Computed values

formula & space group & method & remark & energy of mixing ΔE$_{mix}$ (reference states: Cu$_{2}$InGaO$_{4}$ and Cu$_{2}$InScO$_{4}$, both in space group P$\bar{3}$m1) [meV per atom] \\
\hline
Cu6In3ScGa2O12 & P-31m & HSE06 & doubtful: it includes the strain energy of another functional's geometry & 5.039 \\